Simulation summary

Compound, Space group, Theory, Volume [Å³ per atom]
orthorhombic AuCuSe, Pnma, r²SCAN+rVV10, 19.0